DFT results

1. Pd2B [Pnnm], molybdenum dopant on a palladium site, 1 out of 16: GAM (remark: doubtful: it includes the strain energy of another functional's geometry) ΔE_sub 1.8 eV
2. Sc4Hf3TaN8 [R-3m], sulfur dopant on a nitrogen site (next to 3 Hf and 3 Sc), 1 out of 16: HSE06 N(E) within ~0.4 eV of EF 0.215 states/eV per atom
3. La2NiAg [P21/m], neutral silver monovacancy, cell size N_atoms = 32: r2SCAN N(E) within ~0.4 eV of EF 0.860 states/eV per atom
4. Mg4PdAl(100) slab [I422], 16.8-Å-thick slab: HSE06 (remark: doubtful: it includes the strain energy of another functional's geometry) specific surface energy 0.9 J/m²